r²SCAN predicts that ZrIrSn [P-62c] has an average QTAIM atomic volume of Zr of 14.0 Å³, an average QTAIM atomic volume of Ir of 24.3 Å³ and an average QTAIM atomic volume of Sn of 19.3 Å³. r²SCAN gives YZr2Pt9 [P4/mmm] a N_4d(EF) of Y in states/(eV·Y atom) of 0.059, a N_4d(EF) of Zr in states/(eV·Zr atom) of 0.087 and a N_5d(EF) of Pt in states/(eV·Pt atom) of 0.32.